{"formula": "amorphous SiO2 with 4.1 OH per nm²", "case": "reaction Mo(cht)(CO)3 → Mo(cht)(CO)2* + CO (Mo(cht)(CO)3 = tricarbonyl(cycloheptatriene)molybdenum) at a full inhibitor layer of (dimethylamino)trimethylsilane (bound by SiMe3(NMe2) + H* → SiC3H9* + C2H7N; 2.8 per nm²), 1.45 nm² cell, gas at 10 Pa", "xc": "transition-state theory on optB88-vdW//r2SCAN+rVV10", "remark": "not checked against measurements; a spectator ligand has slipped on or left its metal; from a constrained structure, not a true saddle; one patch of a glass that a learned potential made; the slab has a lower form; with estimated vibrations", "log10 of the net rate per site in s⁻¹, ignoring competing reactions (150 °C)": -27.9, "log10 of the net rate per site in s⁻¹, ignoring competing reactions (250 °C)": -22.8, "log10 of the net rate per site in s⁻¹, ignoring competing reactions (350 °C)": -19.3}
{"formula": "beta-Si3N4", "sg": "P63/m", "case": "Bi on Si's site, net spin 1 μB at charge 0 and 0 μB at charge -1, in a metastable form at charge 0", "xc": "HSE06", "remark": "it has rearranged away from the named sites; one charge is never the lowest (negative U)", "mass-weighted displacement ΔQ between the charge states (0/-1) [amu^½ Å]": 1.14, "largest displacement of an atom between the charge states (0/-1) [Å]": 0.11}
{"formula": "pristine Ru(0001)", "case": "reaction Ru(EtCp)2 → C14H17Ru* + H* (by C-H scission; Ru(EtCp)2 = bis(ethylcyclopentadienyl)ruthenium) at a full inhibitor layer of 2,2,6,6-tetramethyl-3,5-heptanedione (enol) (bound by Hthd → C11H19O2* + ½ H2; 1.9 per nm²), in-plane cell area 1.57 nm², pressure of the gas 10 Pa", "xc": "transition-state theory on rev-vdW-DF2//r2SCAN+rVV10", "remark": "not checked against measurements; an unconfirmed saddle; assumes that the H is carried off; with estimated vibrations", "log10 of the net rate per site in s⁻¹, ignoring competing reactions (150 °C)": -13.9, "log10 of the net rate per site in s⁻¹, ignoring competing reactions (250 °C)": -11.9, "log10 of the net rate per site in s⁻¹, ignoring competing reactions (350 °C)": -10.2}
{"formula": "amorphous oxide with a metal composition of In:Ga:Zn = 1:4:1", "case": "O atom (bonded to 1 Ga and 2 Zn; 2.63 Å from the defect) at an O vacancy holding one H (charge -1; as H on metal; the missing O was bonded to 1 In and 2 Ga; nearest metals Ga at 1.5 Å, In at 1.6 Å, Ga at 2.3 Å, Ga at 3.3 Å and Zn at 3.6 Å)", "xc": "r²SCAN", "remark": "such values missed their lab check; a learned potential made the glass; metals trap two of the electrons, and in HSE06 such forms are almost never as stable as charge +1", "quadrupole coupling C_Q of ¹⁷O [MHz]": 5.86, "field-gradient asymmetry η": 0.41}
{"formula": "low-density amorphous structure of InGaZnO4 at 5.53 grams per cubic centimetre", "case": "O atom (bonded to 1 In and 2 Ga at 1.84 to 2.18 Å), defect-free, melt-quenched sample 8", "xc": "LAK on r2SCAN geometries", "remark": "such values missed their lab check; a learned potential made the glass", "quadrupole coupling C_Q of ¹⁷O [MHz]": 5.71}
{"formula": "hydroxylated α-Al2O3 (0001) facet with bridge-bonded OH at a surface concentration of 15.3/nm²", "case": "C atom (bonded to 2 H, C and In; one of 3 alike) of intact adsorbed InEt3, adsorbed at an areal density of 0.73/nm²", "xc": "HSE06 ΔSCF on r2SCAN+rVV10 geometries", "remark": "not checked against measurements", "core-level C 1s binding-energy shift (relative to C bonded to 2 H, C and In in gaseous InEt3) [eV]": -1.37}
{"formula": "amorphous oxide with a metal composition of In:Ga:Zn = 4:2:3", "case": "O atom (bonded to 2 In, 1 Ga and 1 Zn; to 2 In and 1 Zn without the defect; 2.78 Å from the defect) at an O vacancy (charge 0; the missing O was bonded to 2 In and 1 Ga; nearest metals Ga at 1.4 Å, In at 1.8 Å, In at 2.3 Å, Zn at 2.7 Å and Zn at 3.4 Å)", "xc": "HSE06 on r2SCAN geometries", "remark": "such values missed their lab check; a learned potential made the glass", "quadrupole coupling C_Q of ¹⁷O [MHz]": -2.86}
{"formula": "hydrogen-covered silicon (001)-2×1 surface with its in-plane lattice parameter changed by −1.5%", "case": "reaction Ge2H6(g) + H* → GeH3* + GeH4(g) (exchange with a surface group; the molecule's Ge atom gives one of its own H atoms to the leaving group, and takes the surface's) at a surface Si atom, 2.29 nm² surface cell", "xc": "transition-state theory on RPBE//r2SCAN+rVV10", "remark": "not checked against measurements", "log10 of the rate of crossing the barrier in s⁻¹ (from the gas at 1 Torr, per free site, 400 °C)": -11.1, "log10 of the rate of crossing the barrier in s⁻¹ (from the gas at 1 Torr, per free site, 600 °C)": -7.9, "log10 of the rate of crossing the barrier in s⁻¹ (from the gas at 1 Torr, per free site, 800 °C)": -5.8, "log10 of the rate of crossing the barrier in s⁻¹ (from the gas at 1 Torr, per free site, 1000 °C)": -4.4}
{"formula": "(001)-oriented polar orthorhombic Hf0.5Zr0.5O2 (space group Pca2_1) between short-circuited (110)-oriented tungsten electrodes", "case": "8 cation planes thick, ordered alloy, at +1% biaxial strain, bcc W strained to fit the film, abrupt single-domain model, polarization counted from cubic fluorite, at the interface that the polarization points toward", "xc": "r2SCAN+rVV10", "remark": "not checked against measurements", "areal density of contacts from the film's Hf to the electrode's W [per nm²]": 14.8, "shortest length of contacts from the film's Hf to the electrode's W [Å]": 2.85, "mean length of contacts from the film's Hf to the electrode's W [Å]": 3.30}
{"formula": "amorphous oxide with a metal composition of In:Ga:Zn = 3:1:1", "case": "Zn atom (bonded to 6 O; to 5 O without the defect; 3.15 Å from the defect) at an O vacancy holding one H (charge -1; as H on metal; the missing O was bonded to 2 In and 1 Zn; nearest metals In at 1.6 Å, In at 2.1 Å, In at 2.2 Å, Zn at 2.6 Å and Zn at 3.1 Å)", "xc": "r²SCAN", "remark": "such values missed their lab check; a learned potential made the glass; it may ionize in a larger cell; metals trap two of the electrons, and in HSE06 such forms are almost never as stable as charge +1", "quadrupole coupling C_Q of ⁶⁷Zn [MHz]": -11.8, "field-gradient asymmetry η": 0.65}
{"formula": "Cu", "case": "vacancy-mediated titanium diffusion on the copper sublattice, path: the lowest for long-range travel", "xc": "RPBE", "remark": "a rival form or path lies close; the same calculation in PBEsol missed its lab check", "lowest principal value of the saddle's elastic dipole less the ground state's orientation average (positive if it expands the crystal) [eV]": -1.2, "middle principal value of the saddle's elastic dipole less the ground state's orientation average (positive if it expands the crystal) [eV]": 0.6, "highest principal value of the saddle's elastic dipole less the ground state's orientation average (positive if it expands the crystal) [eV]": 5.6}
{"formula": "CH2C* on Si-terminated TiSi(210) (cell axes b < c < a)", "xc": "rev-vdW-DF2", "net Bader charge on the adsorbate [e]": -1.33, "work function change on adsorption (one adsorbate per 0.97 nm²) [eV]": -0.09, "highest harmonic wavenumber of the adsorbate [cm-1]": 3053}